DFT results

| formula | system | theory | remark | result |
|---|---|---|---|---|
| H_O (one H on an O site) in amorphous In-Sn-Zn oxide with In:Sn:Zn = 3:1:2 | n = 12 electron-trap sites, E_F = E_CBM | DD-PBE0 | a learned potential made the glass; not checked against measurements | fraction of sites with stable charge state +1 100 % |
| H_i defect in amorphous In-Mg-Zn oxide, cation ratio In:Mg:Zn = 3:1:2 | n = 11 electron-trap sites, E_F = E_CBM | HSE06 (relaxed in HSE06) | a learned potential made the glass; not checked against measurements | fraction of sites with stable charge state +1 100 % |
| an O vacancy holding one H in amorphous In-Y oxide (In:Y = 5:1) | 5 sampled sites that can trap electrons, Fermi level at the conduction band minimum | HSE06 (relaxed in HSE06) | a learned potential made the glass; not checked against measurements | fraction of sites with stable charge state +1 100 % |
| amorphous indium tantalum oxide (In:Ta = 5:1 in atomic ratio) with interstitial hydrogen | n = 12 electron-trap sites, E_F = E_CBM | r²SCAN | a learned potential made the glass; not checked against measurements; single trapped electrons weren't searched, and may be lower in hybrids | fraction of sites with stable charge state +1 100 % |
| an O vacancy holding one H in amorphous In-Ga-Sn oxide (In:Ga:Sn = 4:1:1) | 11 sampled sites that can trap electrons, Fermi level at the conduction band minimum | DD-PBE0 | a learned potential made the glass; not checked against measurements | fraction of sites with stable charge state +1 100 % |
| amorphous tin zinc oxide (Sn:Zn = 1:2 in atomic ratio) with interstitial hydrogen | n = 18 electron-trap sites, E_F = E_CBM | DD-PBE0 | a learned potential made the glass; not checked against measurements | fraction of sites with stable charge state +1 83 %; fraction of sites with stable charge state -1 17 % |